First-principles data

With r²SCAN+rVV10, we obtain for a LuMg(110) (Pm-3m)/Te(10-10) (P3121) junction (remark: this method failed a lab check: work of separation) a work of separation of 2.47 J m-2.

Calculations on an YH2(111) (Fm-3m)/ZrO2(111) (Fm-3m) junction with r²SCAN+rVV10 (remark: this method failed a lab check: work of separation) yield a work of separation of 1.97 J m-2.